one Rh atom on free-standing monolayer 1T-ZrS2 with two S vacancies, one in each face and as close as they can be, at the transition state for passing through by r2SCAN+rVV10 (remark: the spin state depends on the k-mesh) -> Hirshfeld atomic spin moment, Rh 0.22 Bohr magnetons, N↑ − N↓ 3 Bohr magnetons